| compound | system | theory | remark | result |
|---|---|---|---|---|
| the reaction CH3C(N)NCHO* + O* → CH3C(N)NCO* + OH* on Cu(111) | - | r2SCAN+rVV10//rev-vdW-DF2 | not checked against measurements | reaction energy E_rxn, non-interacting separate adsorbates 0.10 eV |
| Ge(001)-2x1:Cl | reaction SiH3(g) + Cl* → SiH3Cl(g) (abstraction by a radical) at a surface Ge atom, surface supercell of 2.56 nm² | rev-vdW-DF2//r2SCAN+rVV10 | not checked against measurements | reaction energy from separated reactants to separated products -1.12 eV; energy change from separated reactants to products still adsorbed on the surface -1.41 eV; energy required to desorb the gaseous product 0.30 eV |
| the reaction CHC(O)O* → CO2* + CH* on Ru(10-11) | - | rev-vdW-DF2 | not checked against measurements | reaction energy E_rxn, non-interacting separate adsorbates -1.01 eV |
| amorphous SiO2 surface with an OH density of 4.1 nm⁻² | reaction [C6H4N3]* + Hf(NMe2)4 → NMe2* + [C6H4N3]Hf(NMe2)3 (Hf(NMe2)4 = tetrakis(dimethylamido)hafnium) at a full inhibitor layer of benzotriazole (bound by benzotriazole + OH* → C6H4N3* + H2O; 2.1 per nm²), less one molecule per cell,, supercell area of 1.45 nm² | rev-vdW-DF2//r2SCAN+rVV10 | not checked against measurements; one patch of a glass that a learned potential made; the reference layer relaxed to a lower form; the slab has a lower form | final-state energy with products adsorbed, relative to reactants at infinite separation -1.64 eV; reaction energy from the separated reactants to the separated products -0.30 eV |